First-principles data

wz-GaN:Mg,Zr with 25% Mg and 25% Zr as percentages of all cation sites, fully relaxed, single Ga24Mg12Zr12N48 SQS / DFT (r2SCAN) (remark: the same calculation in r2SCAN+rVV10 missed its lab check) / basal-plane high-frequency permittivity ε∞,11, 3 ∥ c: 5.78 / ε∞ (E ∥ c): 5.96
wurtzite GaN with Ca on 8.33% of the cation sites and Si on 8.33% of the cation sites, (0001) film at -2% biaxial strain, one quasi-random Ga40Ca4Si4N48 cell / DFT (r2SCAN) (remark: the same calculation in r2SCAN+rVV10 missed its lab check) / basal-plane high-frequency permittivity ε∞,11, 3 ∥ c: 5.25 / ε∞ (E ∥ c): 5.55
w-GaN with 12.5% Si and 4.17% compensating vacancies on the cation sublattice, fully relaxed, single Ga40Si6N48 SQS / hybrid DFT (HSE06) (remark: the same calculation in r2SCAN+rVV10 missed its lab check) / basal-plane high-frequency permittivity ε∞,11, 3 ∥ c: 4.91 / ε∞ (E ∥ c): 5.04
w-Al0.75Sc0.25N with 6.25% Zr and 2.08% compensating vacancies on the cation sublattice, fully relaxed, single Al32Sc12Zr3N48 SQS / hybrid DFT (HSE06) (remark: the same calculation in r2SCAN+rVV10 missed its lab check) / basal-plane high-frequency permittivity ε∞,11, 3 ∥ c: 4.80 / ε∞ (E ∥ c): 5.05
wurtzite ZnO with Mg on 8.33% of the cation sites, stress-free, one quasi-random Zn44Mg4O48 cell / DFT (PBEsol) (remark: the same calculation in r2SCAN+rVV10 missed its lab check) / basal-plane high-frequency permittivity ε∞,11, 3 ∥ c: 4.87 / ε∞ (E ∥ c): 4.95
wz-AlN:Mg,Zr with 16.7% Mg and 16.7% Zr as percentages of all cation sites, (0001) film, equibiaxial strain -2%, one SQS realization, cell contents Al32Mg8Zr8N48 / DFT (PBEsol) (remark: the same calculation in r2SCAN+rVV10 missed its lab check) / basal-plane high-frequency permittivity ε∞,11, 3 ∥ c: 5.39 / ε∞ (E ∥ c): 5.65
w-AlN with 6.25% Zr and 2.08% compensating vacancies on the cation sublattice, (0001) film, equibiaxial strain -2%, one SQS realization, cell contents Al44Zr3N48 / DFT (r2SCAN) (remark: the same calculation in r2SCAN+rVV10 missed its lab check) / basal-plane high-frequency permittivity ε∞,11, 3 ∥ c: 4.40 / ε∞ (E ∥ c): 4.65
wurtzite GaN with In on 16.7% of the cation sites, (0001) film at +3% biaxial strain, one quasi-random Ga40In8N48 cell / DFT (LDA) (remark: the same calculation in r2SCAN+rVV10 missed its lab check) / basal-plane high-frequency permittivity ε∞,11, 3 ∥ c: 6.40 / ε∞ (E ∥ c): 6.38
wurtzite AlN with Li on 8.33% of the cation sites and Ti on 16.7% of the cation sites, stress-free, one quasi-random Al36Ti8Li4N48 cell / r²SCAN+rVV10 (remark: this method missed its lab check) / basal-plane high-frequency permittivity ε∞,11, 3 ∥ c: 4.96 / ε∞ (E ∥ c): 5.25
wz-Al0.67Sc0.33N:Mg,Si with 8.33% Mg and 8.33% Si as percentages of all cation sites, fully relaxed, single Al24Sc16Si4Mg4N48 SQS / DFT (LDA) (remark: the same calculation in r2SCAN+rVV10 missed its lab check) / basal-plane high-frequency permittivity ε∞,11, 3 ∥ c: 5.39 / ε∞ (E ∥ c): 5.71
La-doped wurtzite GaN with La on 16.7% of cation sites, (0001) film, equibiaxial strain -3%, one SQS realization, cell contents Ga40La8N48 / DFT (PBEsol) (remark: the same calculation in r2SCAN+rVV10 missed its lab check) / basal-plane high-frequency permittivity ε∞,11, 3 ∥ c: 6.67 / ε∞ (E ∥ c): 7.02
La-doped wurtzite Al0.75Sc0.25N with La on 2.08% of cation sites, fully relaxed, single Al35Sc12LaN48 SQS / r²SCAN+rVV10 (remark: this method missed its lab check) / basal-plane high-frequency permittivity ε∞,11, 3 ∥ c: 4.93 / ε∞ (E ∥ c): 5.10
wurtzite AlN with Sb on 33.3% of the cation sites, stress-free, one quasi-random Al32Sb16N48 cell / DFT (r2SCAN) (remark: the same calculation in r2SCAN+rVV10 missed its lab check; the gap is narrow, which makes responses unsure) / basal-plane high-frequency permittivity ε∞,11, 3 ∥ c: 9.17 / ε∞ (E ∥ c): 8.26
GaN (wurtzite, P6_3mc), (0001) film, +2% epitaxial strain / r²SCAN+rVV10 (remark: this method missed its lab check) / basal-plane high-frequency permittivity ε∞,11, 3 ∥ c: 5.57 / ε∞ (E ∥ c): 5.57
wz-AlN:Sr,Zr with 25% Sr and 25% Zr as percentages of all cation sites, fully relaxed, single Al24Sr12Zr12N48 SQS / DFT (PBEsol) (remark: the same calculation in r2SCAN+rVV10 missed its lab check) / basal-plane high-frequency permittivity ε∞,11, 3 ∥ c: 6.25 / ε∞ (E ∥ c): 6.36
w-Al0.75Sc0.25N with 6.25% Hf and 2.08% compensating vacancies on the cation sublattice, (0001) film, equibiaxial strain +1%, one SQS realization, cell contents Al32Sc12Hf3N48 / DFT (LDA) (remark: the same calculation in r2SCAN+rVV10 missed its lab check) / basal-plane high-frequency permittivity ε∞,11, 3 ∥ c: 5.40 / ε∞ (E ∥ c): 5.81
wurtzite AlN with Y on 8.33% of the cation sites, with the dopants confined to every second basal plane, stress-free, Al44Y4N48 cell / DFT (PBEsol) (remark: the same calculation in r2SCAN+rVV10 missed its lab check) / basal-plane high-frequency permittivity ε∞,11, 3 ∥ c: 4.87 / ε∞ (E ∥ c): 5.01
wz-AlN:Zn,Ta with 33.3% Zn and 16.7% Ta as percentages of all cation sites, fully relaxed, single Al24Zn16Ta8N48 SQS / DFT (LDA) (remark: the same calculation in r2SCAN+rVV10 missed its lab check) / basal-plane high-frequency permittivity ε∞,11, 3 ∥ c: 6.17 / ε∞ (E ∥ c): 6.74
B-doped wurtzite Ga0.75Sc0.25N with B on 2.08% of cation sites, fully relaxed, single Ga35Sc12BN48 SQS / DFT (LDA) (remark: the same calculation in r2SCAN+rVV10 missed its lab check) / basal-plane high-frequency permittivity ε∞,11, 3 ∥ c: 6.07 / ε∞ (E ∥ c): 6.26
wurtzite ZnO with S on 4.17% of the anion sites, stress-free, Zn48O46S2 cell / r²SCAN+rVV10 (remark: this method missed its lab check) / basal-plane high-frequency permittivity ε∞,11, 3 ∥ c: 4.45 / ε∞ (E ∥ c): 4.56
w-Al0.75Sc0.25N with 6.25% O on the anion sublattice and 2.08% compensating vacancies on the cation sublattice, fully relaxed, single Al35Sc12N45O3 SQS / hybrid DFT (HSE06) (remark: the same calculation in r2SCAN+rVV10 missed its lab check) / basal-plane high-frequency permittivity ε∞,11, 3 ∥ c: 4.47 / ε∞ (E ∥ c): 4.61
wurtzite AlN with Hf on 6.25% of the cation sites and compensating vacancies on 2.08% of the cation sites, (0001) film at -2% biaxial strain, one quasi-random Al44Hf3N48 cell / DFT (LDA) (remark: the same calculation in r2SCAN+rVV10 missed its lab check) / basal-plane high-frequency permittivity ε∞,11, 3 ∥ c: 4.67 / ε∞ (E ∥ c): 4.93
wurtzite Al0.75Sc0.25N with Zn on 8.33% of the cation sites and O on 8.33% of the anion sites, fully relaxed, single Al32Sc12Zn4N44O4 SQS / DFT (LDA) (remark: the same calculation in r2SCAN+rVV10 missed its lab check) / basal-plane high-frequency permittivity ε∞,11, 3 ∥ c: 5.15 / ε∞ (E ∥ c): 5.38
wurtzite GaN with Li on 4.17% of the cation sites and Hf on 8.33% of the cation sites, stress-free, one quasi-random Ga42Hf4Li2N48 cell / r²SCAN+rVV10 (remark: this method missed its lab check) / basal-plane high-frequency permittivity ε∞,11, 3 ∥ c: 5.54 / ε∞ (E ∥ c): 5.72
wz-AlN:Mg,Ti with 25% Mg and 25% Ti as percentages of all cation sites, fully relaxed, single Al24Mg12Ti12N48 SQS / DFT (LDA) (remark: the same calculation in r2SCAN+rVV10 missed its lab check) / basal-plane high-frequency permittivity ε∞,11, 3 ∥ c: 5.69 / ε∞ (E ∥ c): 6.09
wurtzite ZnO with Li on 25% of the cation sites and Sc on 25% of the cation sites, stress-free, one quasi-random Zn24Li12Sc12O48 cell / hybrid DFT (HSE06) (remark: the same calculation in r2SCAN+rVV10 missed its lab check) / basal-plane high-frequency permittivity ε∞,11, 3 ∥ c: 3.46 / ε∞ (E ∥ c): 3.52
wurtzite AlN with B on 4.17% of the cation sites and Gd on 4.17% of the cation sites, stress-free, one quasi-random Al44B2Gd2N48 cell / DFT (r2SCAN) (remark: the same calculation in r2SCAN+rVV10 missed its lab check) / basal-plane high-frequency permittivity ε∞,11, 3 ∥ c: 4.40 / ε∞ (E ∥ c): 4.55
wurtzite AlN with Ga on 16.7% of the cation sites and Y on 16.7% of the cation sites, stress-free, one quasi-random Al32Ga8Y8N48 cell / DFT (PBEsol) (remark: the same calculation in r2SCAN+rVV10 missed its lab check) / basal-plane high-frequency permittivity ε∞,11, 3 ∥ c: 5.37 / ε∞ (E ∥ c): 5.50
B-doped wurtzite Al0.67Sc0.33N with B on 2.08% of cation sites, fully relaxed, single Al31Sc16BN48 SQS / r²SCAN+rVV10 (remark: this method missed its lab check) / basal-plane high-frequency permittivity ε∞,11, 3 ∥ c: 5.00 / ε∞ (E ∥ c): 5.26
wurtzite AlN with Er on 33.3% of the cation sites, stress-free, one quasi-random Al32Er16N48 cell / r²SCAN+rVV10 (remark: this method missed its lab check) / basal-plane high-frequency permittivity ε∞,11, 3 ∥ c: 5.13 / ε∞ (E ∥ c): 5.25
wurtzite AlN with In on 16.7% of the cation sites, stress-free, one quasi-random Al40In8N48 cell / DFT (r2SCAN) (remark: the same calculation in r2SCAN+rVV10 missed its lab check) / basal-plane high-frequency permittivity ε∞,11, 3 ∥ c: 4.57 / ε∞ (E ∥ c): 4.77
w-AlN with 18.8% Hf and 6.25% compensating vacancies on the cation sublattice, fully relaxed, single Al36Hf9N48 SQS / r²SCAN+rVV10 (remark: this method missed its lab check) / basal-plane high-frequency permittivity ε∞,11, 3 ∥ c: 4.79 / ε∞ (E ∥ c): 5.05